| Formula | Symmetry | System | Method | Remark | Result |
|---|---|---|---|---|---|
| AuMg3Zn8 | R3m | - | WC | - | DOS near EF (about ±0.4 eV) 0.255 states/eV per atom |
| AgBiYb | P63mc | lead-on-bismuth substitution, 1 in every 12 substituted | GGA-PBEsol | doubtful: the average over energy may be far from the value at the Fermi level itself, and can even change the other way | DOS near EF (about ±0.4 eV) 4.298 states/eV per atom |
| HfS4W | C2/m | - | BEEF-vdW | - | DOS near EF (about ±0.4 eV) 0.519 states/eV per atom |
| Co2CuGe2 | P2/c | aluminum-on-germanium substitution (9-fold site), 1 in every 12 substituted | GGA-PBEsol | doubtful: it relaxed to a cell whose proportions differ from the given one's by over 8% | DOS near EF (about ±0.4 eV) 0.596 states/eV per atom; spin polarization near the Fermi level -4.03 %; total spin moment per cell 2.497 Bohr magnetons; largest local spin magnetic moment μ_spin 0.326 Bohr magnetons |
| A15 Mo3Sn | - | - | TM | - | DOS near EF (about ±0.4 eV) 0.580 states/eV per atom |
| Bi3Sr2 | C2/m | tin-on-bismuth substitution (9-fold site), 1 in every 15 substituted | GGA-PBEsol | - | DOS near EF (about ±0.4 eV) 0.410 states/eV per atom |
| Ta5WMo6 | Immm | - | GAM | - | DOS near EF (about ±0.4 eV) 0.687 states/eV per atom |
| AlC2Mo2Ti | P63/mmc | vanadium-on-molybdenum substitution, x_V = 6.25% | OFR2 | doubtful: the average over energy may be far from the value at the Fermi level itself, and can even change the other way | DOS near EF (about ±0.4 eV) 0.450 states/eV per atom |